First-principles data

Calculations on the reaction Hf(MeCp)* + H* → Hf* + MeCpH* on Si-terminated HfSi(210) (axes b < c < a) (MeCpH: 1-methylcyclopentadiene) with r2SCAN+rVV10//rev-vdW-DF2 (remark: this method puts whole depositions too far uphill) yield a ΔEr (each adsorbed species calculated separately) of 2.41 eV.

With r2SCAN+rVV10, we obtain for a loss peak (mostly the O-H stretch of hydrogen-bonded OH bonded to Si; the higher in wavenumber of 2 such) in the infrared difference spectrum (after less before, reacting groups only, field normal to the surface, 20 cm-1 line width) of the step In-O-H* + HfCl4 → In-O-HfCl3* + HCl (earlier: InMe3 binds at O-H and loses Me as CH4, then H2O replaces the grafted group's Me with OH, releasing CH4 (twice)) on α-cristobalite SiO2(101) surface with 4.9 single silanol groups per nm² (A_cell = 1.6 nm²) (remark: such values missed their lab check in r2SCAN+rVV10; the product may have lower forms) a band position (harmonic approximation) of 3399 cm^-1.

Calculations on one impact of a neutral 5 eV F atom on F-passivated 2×1 Si(100) surface with each dimer atom capped by a single F (perpendicular incidence, path 1.31 Å from one Si lying 2.5 Å below the top and 0.63 Å from a second Si lying 3.9 Å below the top, slab temperature 0 K, depths referenced to the highest host atom, positive downward) with r2SCAN molecular dynamics (remark: one trajectory, not a mean) yield a slab kinetic energy at 1.2 fs of 0.00 eV, a slab kinetic energy at 9.9 fs of 0.01 eV, a slab kinetic energy at 18.5 fs of 0.01 eV, a slab kinetic energy at 27 fs of 0.05 eV, a slab kinetic energy at 35.4 fs of 0.14 eV and a slab kinetic energy at 43.3 fs of 0.28 eV.

With DD-PBE0 on HSE06 geometries, we obtain for Pd incorporated on the Hf sublattice (Pd_Hf) in monoclinic hafnium oxide in P2_1/c (q = -3, S = 1/2, approximately C1 symmetry) a total spin population on the Hf atoms of 0.02 electrons, a total spin population on the O atoms of 0.21 electrons and a total spin population on the Pd atoms of 0.76 electrons.

With HSE06, we obtain for the Sr-vacancy pair (Sr_Hf–V_O) in HZO (HfZrO4) in Pc (ordered phase of the alloy, minimum-energy defect configuration at each q) (remark: not checked against measurements) a ΔE_form at ε_vol = -1.5% (hydrostatic), q = -2, EF at VBM of 227 meV, a ΔE_form at ε_vol = +1.5% (hydrostatic), q = -2, EF at VBM of -221 meV, a change in defect formation energy at -2% biaxial strain in the (001) plane for charge state -2, with the Fermi level at the VBM of 314 meV, a change in defect formation energy at +2% biaxial strain in the (001) plane for charge state -2, with the Fermi level at the VBM of -343 meV, a formation energy change ΔE_form at the VBM for defect charge -2 (uniaxial stress ∥ [100], -1% strain) of 11 meV and a formation energy change ΔE_form at the VBM for defect charge -2 (uniaxial stress ∥ [100], +1% strain) of -16 meV.

Calculations on an O atom (of a hydroxyl; neighbours Zn at 2.03 Å (which has 4 O), Zn at 2.05 Å (4 O), In at 2.47 Å (6 O); H at 0.968 Å; 0.97 Å from the defect) at interstitial H (charge +1; as a hydroxyl; nearest metals Zn at 2.5 Å, Zn at 2.5 Å, In at 2.8 Å, Zn at 3.4 Å and In at 3.5 Å) in low-density a-InGaZnO4 model with ρ = 5.53 g·cm⁻³ (broadened by 1 eV, energy scale aligned to the experimental peak of ZnO) with r2SCAN with a full core hole (remark: such values missed their lab check; a learned potential made the glass) yield a leading-edge position of the O K-edge XAS at σ_abs = 0.25 Mb of 532.96 eV, a centre of gravity of the oxygen K-edge X-ray absorption spectrum over 528–548 eV of 538.89 eV, an oxygen K-edge absorption peak energy (1st of 3 peaks) of 535.3 eV, an energy of the 2nd of 3 maxima in the oxygen K-edge X-ray absorption spectrum of 539.1 eV and an O K-edge XAS peak energy E_peak (3rd of 3) of 545.4 eV.

Calculations on the Ge-vacancy pair (Ge_Si–V_N) in beta-silicon nitride in P6_3/m (most stable configuration of each charge state) with DD-r2SCAN (remark: the supercell may bias an open shell's anisotropy; not checked against measurements) yield a biaxial strain coefficient of the formation energy, (001) plane, tensile strain positive, charge state q = 0 of -28 meV/%, a dE_f/dε for uniaxial stress ∥ [100] (ε > 0 in tension, q = 0, min. over orientations) of -125 meV/% and a maximum ∂E_form/∂ε over orientations, uniaxial tension along [100] with lateral relaxation, charge state 0 of 65 meV/%.

Calculations on a Ga atom (neighbours O at 1.83, 1.88 and 1.90 Å; nearest metal Ga at 2.72 Å; 1.77 Å from the defect) with the most spin in its sphere at an O vacancy holding one H (charge 0; as H on metal; the missing O was bonded to 2 Ga and 2 Zn; nearest metals Ga at 1.8 Å, Ga at 2.0 Å, Zn at 2.1 Å, Zn at 2.7 Å and Zn at 2.8 Å) in amorphous Ga-Zn mixed oxide with a molar Ga-to-Zn ratio of 2:1 with HSE06 on r2SCAN geometries (remark: a learned potential made the glass; this form is never the stable one in HSE06) yield a local s spin magnetization inside the PAW sphere of 0.153 electrons, a p component of the local spin magnetization in the PAW sphere of 0.120 electrons and a d-orbital spin population in the atom's PAW sphere of 0.008 electrons.

Calculations on the ligand redistribution PtF6(g) + BCl3(g) → PtClF5(g) + BCl2F(g) with ωB97X-D3(BJ) yield a transition-state entropy at 298 K and 1 bar relative to the separated reactants, triplet path, step 2 of 2 of -112.9 J/(mol K) and a zero-point contribution to the transition-state enthalpy relative to the separated reactants, triplet path, step 2 of 2 of -1.1 kJ mol⁻¹.

Calculations on CH3OH* decomposition to CH3O* and H* on the (110) face of molybdenum carrying 2.3 acetylacetonate groups per square nanometer (1.75 nm² cell, acac: acetylacetonate) with rev-vdW-DF2 (remark: this method missed its lab check on clean surfaces' barriers; the layer has a lower arrangement that the search missed; the barrier may be too high, as the path starts above the reactants' lowest state) yield a forward activation barrier from the adsorbed reactant of 0.55 eV and an activation barrier for the back reaction starting from separately adsorbed products of 1.86 eV.

Calculations on an O atom (neighbours Ga at 1.83 Å (which has 4 O), Ga at 1.85 Å (4 O), Ga at 1.86 Å (5 O); 2.79 Å from the defect) at an O vacancy (charge +2; the missing O was bonded to 2 Ga; nearest metals Ga at 2.5 Å, Ga at 2.9 Å, Ga at 3.2 Å, Ga at 3.4 Å and Ga at 3.6 Å) in Ga2O3 with an amorphous structure with HSE06 on r2SCAN geometries (remark: such values missed their lab check; a learned potential made the glass; includes a lasting rearrangement of the glass) yield an oxygen-17 quadrupolar coupling C_Q of 6.72 MHz and an EFG asymmetry parameter η of 0.37.

Calculations on Ta2NiSe7 in C2/m (DFT-r2SCAN optimised structure, b0 < a0 < c0) with r2SCAN+SOC + Boltzmann transport with a constant mean free path (remark: the same calculation in r2SCAN missed its lab check; without dispersion, so weakly bound layers or chains may lie too far apart; its Fermi surface is small, so slight doping could change this greatly; so anisotropic that a polycrystal's value can lie far from the mean) yield an ordinary RH at 295 K (low-field limit, directional average, negative if electron-like) of 32.5 ×10⁻¹⁰ m³/C.

Calculations on an F atom (bonded to C, and to Al of the surface) of intact adsorbed hexafluorobutadiene on amorphous Al2O3 surface with F at an areal density of 7.2 atoms/nm² (surface coverage 0.90 nm⁻²) with HSE06 ΔSCF on r2SCAN+rVV10 geometries (remark: not checked against measurements; one small patch, and a learned potential made the glass; the surface is metastable, as it has a lower form) yield a F 1s BE relative to that of F bound to C in C4F6 vapor (1.35 Å from the adjacent heavy atom) of 1.02 eV.

Calculations on an O atom (neighbours Ga at 1.85 Å (which has 4 O), Ga at 1.89 Å (4 O), In at 2.13 Å (5 O); 2.38 Å from the defect) at an O vacancy (charge +2; the missing O was bonded to 1 In and 2 Ga; nearest metals Ga at 1.9 Å, In at 2.2 Å, Ga at 2.3 Å, Ga at 3.2 Å and Ga at 3.3 Å) in amorphous In-Ga mixed oxide with a molar In-to-Ga ratio of 1:5 with r2SCAN with half a core hole (remark: such values missed their lab check; a learned potential made the glass) yield an O K-edge XANES onset shift (same atom, with defect minus without) of -0.02 eV and a centre-of-gravity shift of the O K-edge absorption spectrum with respect to the same atom in the defect-free cell of -0.44 eV.

With HSE06 + one-dimensional multiphonon theory, we obtain for the B-Ca pair (B_Ga–Ca_Ga) in wurtzite gallium nitride in P6_3mc (M_tot = 2 μ_B at q = +1, M_tot = 1 μ_B at q = 0) (remark: the same atoms are lower as another defect; from an extrapolated curve; such values missed their lab check badly, and real capture can be far faster) a hole capture cross section by direct multiphonon emission at 300 K for the defect in charge state 0 of 4.7e-16 cm², a hole capture cross section by direct multiphonon emission at 150 K for the defect in charge state 0 of 8.7e-17 cm², a hole capture cross section by direct multiphonon emission at 450 K for the defect in charge state 0 of 9.7e-16 cm², a Cp (300 K, direct multiphonon capture, defect charge q = 0 before capture) of 4.7e-09 cm³/s and an apparent activation energy Eσ for hole capture at charge 0, from the cross-section near 300 K of 0.05 eV.

Calculations on the gas-phase protolysis SiCl4 + (CH3)2NNH2 → SiCl3NHN(CH3)2 + HCl with ωB97X-D3(BJ) yield a length of the first reactant's silicon–chlorine bond undergoing reaction of 2.02 Å, a Si-Cl Mayer BO (reacting bond, reactant 1) of 1.25, a Hirshfeld partial charge on the Si atom of the first reactant of 0.34 e, a reacting H-N bond distance in reactant 2 of 1.01 Å and a MBO of the reacting H–N bond in reactant 2 of 0.99.